Computed values

At the GGA-PBE level, neutral interstitial H (H_{i}) in Bi-Pd compound BiPd (P6_3/mmc, hexagonal) (32-atom cell, Pd-rich) (remark: doubtful: it includes the strain energy of another functional's geometry) shows a formation enthalpy of 0.90 eV.
According to LDA, a neutral vacant N site (Va_{N}) (3-fold site) in scandium vanadium nitride (ScV4N5) (P4/mmm, tetragonal) (30-atom cell, from the pure elements) (remark: doubtful: it includes the strain energy of another functional's geometry) has a formation enthalpy of 4.27 eV.
At the r²SCAN level, a neutral vacant Ti site (VTi) in titanium monosilicide (TiSi) (Cmmm, orthorhombic) (32-atom cell, Si-rich) shows a formation enthalpy of 0.54 eV.
According to GGA-PBE, a neutral vacant S site (VS) (site 2 of 5) in ordered Hg0.4Zn0.6S (Cm, monoclinic) (30-atom cell, from the pure elements) (remark: doubtful: it includes the strain energy of another functional's geometry) has a formation enthalpy of 3.29 eV.
At the GGA-PBEsol level, a neutral vacant N site (VN) in w-boron nitride (under +1.5% of biaxial strain in the (0001) plane, 36-atom cell, B-rich) shows a formation enthalpy of 5.46 eV.
At the LDA level, neutral interstitial H (H_{i}) in delta-molybdenum mononitride (P6_3mc, hexagonal) (32-atom cell, N-rich) (remark: doubtful: it includes the strain energy of another functional's geometry) shows a formation enthalpy of 1.57 eV.
According to GGA-PBEsol, neutral interstitial F (F_{i}) in silicon(IV) oxide (SiO2) (P1, triclinic) (24-atom cell, O-rich) has a formation enthalpy of -0.11 eV.
At the GGA-PBEsol level, a neutral As-on-Fe antisite (AsFe) in strontium iron arsenide (SrFe2As2) (I4/mmm, tetragonal) (25-atom cell, from the pure elements) shows a formation enthalpy of 2.52 eV.
According to GGA-PBEsol, a neutral native Be interstitial (Be_{i}) in beryllium selenide (BeSe) (P6_3mc, hexagonal) (under -3% of biaxial strain in the (0001) plane, 36-atom cell, Se-rich) has a formation enthalpy of 5.79 eV.
At the MACE-MPA-0 (machine-learned potential) level, a neutral native Al interstitial (Al_{i}) in lithium aluminium oxide (LiAlO2) (P4_12_12, tetragonal) (32-atom cell, from the pure elements) shows a formation enthalpy of 4.93 eV.
At the GGA-PBEsol level, a neutral N vacancy in Sc3AlN (Pm-3m) (40-atom cell, from the pure elements) shows a formation enthalpy of 5.09 eV.
At the GGA-PBE level, neutral interstitial O (O_{i}) in copper selenide (Cu3Se2) (Cm, monoclinic) (30-atom cell, Cu-rich) shows a formation enthalpy of 0.08 eV.
According to PET-MAD-S 1.6 (machine-learned potential), a neutral vacant N site (VN) (site 4 of 4) in titanium niobium nitride (Ti7NbN8) (C2/m, monoclinic) (32-atom cell, from the pure elements) has a formation enthalpy of 1.95 eV.
According to PET-OMat-S (machine-learned potential), a neutral vacant Te site (VTe) in palladium ditelluride (PdTe2) (Pa-3, cubic) (24-atom cell, Te-rich) has a formation enthalpy of 0.86 eV.
According to r²SCAN, a neutral vacant Si site (VSi) (next to 3 W and 6 Zr) in zirconium tungsten silicide (ZrWSi) (P31m, trigonal) (27-atom cell, from the pure elements) has a formation enthalpy of 3.70 eV.
At the PET-MAD-S 1.6 (machine-learned potential) level, a neutral vacant Ge site (VGe) (next to 1 Ge and 3 Sn) in ordered Sn0.125Si0.375Ge0.5 (P3m1, trigonal) (32-atom cell, from the pure elements) shows a formation enthalpy of 1.02 eV.